According to DFT-r2SCAN, a Zn atom (bonded to 4 O; 1.66 Å from the defect) at an O vacancy (charge +2; the missing O was bonded to 1 In, 1 Ga and 1 Zn; nearest metals Zn at 1.7 Å, In at 2.3 Å, Ga at 2.3 Å, Ga at 3.3 Å and Zn at 3.5 Å) in amorphous InGaZnO4 of low density (4.75 g/cm³) (remark: such values missed their lab check; a learned potential made the glass) has a C_Q (e²qQ/h) of ⁶⁷Zn of -24.4 MHz and a quadrupole asymmetry parameter η of 0.44.